Calculated properties

ZnAgMn6N2 in P4/mmm, [100] axis strained uniaxially by +2.4% | DFT-PBEsol | N(E) within ~0.2 eV of E_F 0.839 states/eV per atom | spin polarisation near the Fermi level -11.69 % | maximum site-projected spin moment 3.155 Bohr magnetons | strain energy per atom 4.705 meV per atom | longitudinal stress in uniaxial tension (+) or compression (−) 5.630 GPa
TaNb4N5 in Amm2, +2.25% biaxial strain in the (001) plane, other dimensions held | DFT-r2SCAN | mean nearest-neighbour distance 2.251 Å | minimum first-shell distance around N 2.229 Å | longest N–X distance (X = first-shell neighbor) 2.281 Å
HfSiC2 in R3m | PET-MAD-S 1.6 (machine-learned potential) (remark: doubtful: the cell is unstable against strain in DFT) | modulus of rigidity (Hill average) 61.85 GPa | polycrystalline Young's modulus (Hill) 164.2 GPa | elastic stiffness constant C11 280.3 GPa | elastic stiffness constant C12 85.52 GPa | elastic stiffness constant C13 91.11 GPa | elastic stiffness constant C33 340.9 GPa
ScInGa2O6 in P3m1, +1% biaxial strain in the (0001) plane | DFT-PBE (remark: doubtful) | orientationally averaged effective hole mass (harmonic average) 0.646 m₀
post-perovskite IrCaO3, biaxially strained by -1% in the (001) plane | DFT-PBE | spin polarisation near the Fermi level -23.65 % | maximum site-projected spin moment 0.351 Bohr magnetons | strain energy per atom 2.607 meV per atom | avg. in-plane stress (+ = tension) -3.429 GPa
Al3RhN in Pm-3m | PET-OMat-S (machine-learned potential) (remark: without LO-TO splitting) | highest optical phonon frequency at Γ 583 cm^-1
TaFeLaKO6 in F-43m | PW91 (remark: doubtful: it includes the strain energy of another functional's geometry) | E_f -2.49 eV per atom
ZnSnS2 in P4mm, at 2 gigapascals | PBE+D3 (remark: doubtful) | N(E) within ~0.4 eV of E_F 0.202 states/eV per atom